Simulation summary

| Compound | Symmetry | Case | Theory | Remark | Result |
|---|---|---|---|---|---|
| MgSn5O6 | Cm | - | PBE | - | hole mass (harmonic mean over directions) 1.060 m_e |
| titanium orthosilicate | Cmmm, #65 | - | r2SCAN | - | hole mass (harmonic mean over directions) 1.738 m_e |
| TiZrMn2O6 | R3, #146 | - | PBEsol | not the ground state | hole mass (harmonic mean over directions) 1.983 m_e; largest spin moment on one atom 4.299 μB |
| SnTiSrBaO6 | Pmmm, #47 | biaxially strained by +2.4% in the (100) plane | LDA | - | hole mass (harmonic mean over directions) 1.085 m_e; mean in-plane stress, positive in tension 8.069 GPa |
| rock-salt rubidium bromide | Fm-3m, #225 | ε_[001] = -3%, uniaxial | PBE+D3(BJ) | - | hole mass (harmonic mean over directions) 1.262 m_e; energy relative to the unstrained cell 5.873 meV/atom; uniaxial stress, positive in tension -1.343 GPa |
| Pb4S2SeTe | Pm, #6 | - | r2SCAN+rVV10 | - | hole mass (harmonic mean over directions) 0.203 m_e |
| Pb3HfZrTiO9 | P3m1 | +1% biaxial strain in the (0001) plane | GLLB-SC | - | hole mass (harmonic mean over directions) 0.847 m_e |
| Zn2BeS2Se | Imm2, #44 | - | PBEsol | - | hole mass (harmonic mean over directions) 0.388 m_e; shear modulus (Hill average) 40.11 GPa; Young's modulus (Hill average) 103.0 GPa; Poisson's ratio (Hill average) 0.283; longitudinal speed of sound in a polycrystal 5.581 km/s |